Computed values

According to ωB97M-V/SMD//B3LYP-D4, splitting of Si(CH₃)₂(OH)–CH₃ (a cluster mimicking low-k organosilica) at the Si–C bond by HF₂⁻ under aqueous conditions (reactants plus 3 explicit H2O, etchant conc. 1 M, direct non-adduct route) (remark: this method missed its lab check; B3LYP-D4 and ωB97M-V disagree, so the saddle may be misplaced) has a ΔG‡(25 °C, largest rise from reactants or any earlier minimum) of 159.4 kJ mol⁻¹, a decadic logarithm of the Eyring–Polanyi rate per bond in s⁻¹ at 25 °C with etchant at 1 mol dm⁻³ of -15.1 and a per-bond log_10(k_TST/L mol⁻¹ s⁻¹) at 25 °C in the dilute limit of -15.1.